DFT results

According to r2SCAN+rVV10 with HSE06 band edges, WSe2(0001) on KLaS2(0001) has a VBO (WSe2 relative to KLaS2) of -0.67 eV and a CBO (WSe2 relative to KLaS2) of -2.70 eV.

At the r2SCAN+rVV10 level, F-43m AlAs(111)A on F-43m GaAs(111)B, fit 3 shows a work of separation W_sep of 2.59 J/m², a shortest cross-interface distance d_min of 2.45 angstrom and an interface dipole potential step of -0.47 eV.

At the r2SCAN+rVV10 level, Ga2Se3(010) covered by Rb3AuO(110) shows an ideal work of separation of 1.03 J/m², a shortest film–substrate distance of 1.75 angstrom and an interface dipole barrier of -2.45 eV.

According to DFT-r2SCAN, a Mg2Cu/AlN(0001) Schottky junction has an interface energy of 1.39 J/m².

According to DFT-r2SCAN, FePt on an amorphous ZrO2 substrate (remark: a learned potential made the glass; this method failed a lab check: effective work function on HfO₂) has a Φm,eff of 4.709 eV.

According to r2SCAN+rVV10, Fm-3m Pt(110) on C2/m Ga2O3(100) (remark: this method failed a lab check: work of separation) has an ideal work of separation of 1.09 J/m².

According to r2SCAN+rVV10, the NaF(001)/Ti(0001) interface has a film–substrate separation of 2.47 angstrom.

According to r2SCAN with HSE06 band edges, W3Tl on amorphous HfSiO4 (remark: a learned potential made the glass; doubtful) has a ΦBp of 4.408 eV.

According to r2SCAN+rVV10, LaMg(110) covered by hexagonal NbN(10-10) has an ideal work of separation of 2.48 J/m², a shortest film–substrate distance of 2.30 angstrom and a V_CPD of 2.20 eV.

According to r2SCAN+rVV10, AlSb(110) covered by Pd4S(110) has a shortest film–substrate distance of 2.44 angstrom and an interface dipole barrier of 0.41 eV.

At the DFT-r2SCAN level, copper in nickel at 600 K shows a grain-boundary segregation free energy ΔG_seg of -0.135 eV, a most negative segregation energy of -0.176 eV and a solute misfit volume of 0.826 Å^3.

At the HSE06 + SOC level, the interface of Zn0.875Mg0.125S0.25Te0.75 with Zn0.6875Mg0.3125S0.5Te0.5, (001) orientation, at the in-plane lattice constant of InP shows a CBO (Zn0.6875Mg0.3125S0.5Te0.5 relative to Zn0.875Mg0.125S0.25Te0.75) of 0.047 eV, a VBO (Zn0.875Mg0.125S0.25Te0.75 relative to Zn0.6875Mg0.3125S0.5Te0.5) of 0.403 eV, a theoretical energy gap of Zn0.875Mg0.125S0.25Te0.75 of 1.919 eV and a theoretical energy gap of Zn0.6875Mg0.3125S0.5Te0.5 of 2.369 eV.

At the r2SCAN with HSE06 band edges level, a Zr2Rh/4H-SiC(000-1) Schottky junction (remark: this method failed its lab check) shows a ΦBn of 1.73 eV and a ΦBp of 1.41 eV.

According to DFT-r2SCAN, Ti3Hf on amorphous ZrO2 (remark: a learned potential made the glass; this method failed a lab check: effective work function on HfO₂) has a Φm,eff of 3.732 eV.

At the r2SCAN+rVV10 with HSE06 band edges level, SiC(111)B (F-43m) on HfS2(0001) shows a VBO (SiC relative to HfS2) of 0.61 eV and a CBO (SiC relative to HfS2) of 0.99 eV.

At the r2SCAN+rVV10 with HSE06 band edges level, Pnma TiSi(001) on P-3m1 SnS2(0001) (remark: this method failed a lab check: a barrier's change between two metals on one substrate) shows a ΦBn of 0.44 eV and a ΦBp of 1.85 eV.

At the r2SCAN+rVV10 with HSE06 band edges level, BeO(10-10) on InP(100) shows a VBO (BeO relative to InP) of -3.51 eV and a CBO (BeO relative to InP) of 4.70 eV.

According to r2SCAN with HSE06 band edges, a MoNi3/Si(111) Schottky junction (remark: this method failed its lab check) has a ΦBn of 0.54 eV and a ΦBp of 0.58 eV.

At the r2SCAN+rVV10 level, IrO2(100) covered by MgF2(100) (remark: an idealized interface; this method failed its lab check) shows a relaxed-ion interfacial 1/C of 2.4 m²/F and a ΔEOT (relaxed ions) of 0.8 angstrom.

At the r2SCAN+rVV10 with HSE06 band edges level, TiSi2(010) (Fddd)/AlSb(110) (remark: this method failed a lab check: a barrier's change between two metals on one substrate) shows a ΦBn of 0.96 eV and a ΦBp of 0.60 eV.

At the r2SCAN+rVV10 with HSE06 band edges level, Cs2ZrCl6(111) on RbPrSe2(0001) (remark: 4f levels left out) shows a VBO (Cs2ZrCl6 relative to RbPrSe2) of -3.88 eV and a CBO (Cs2ZrCl6 relative to RbPrSe2) of -1.47 eV.

At the r2SCAN+rVV10 level, Cm ScAl3N4(010) [wurtzite (11-20)] on Pm-3m KMgH3(110) shows an ideal work of separation of 1.54 J/m², a shortest film–substrate distance of 1.66 angstrom and an interface dipole barrier of -0.47 eV.

At the r2SCAN with HSE06 band edges level, largely disordered Ti3Cd on an amorphous HfO2 substrate, interfacial oxygen 7 nm⁻² (remark: a learned potential made the glass; doubtful) shows a ΦBp of 4.354 eV.

According to HSE06 with r2SCAN's spin-orbit shift, 1L-GeS/1L-GaS has a theoretical energy gap of GaS of 3.297 eV and a theoretical energy gap of GeS of 2.380 eV.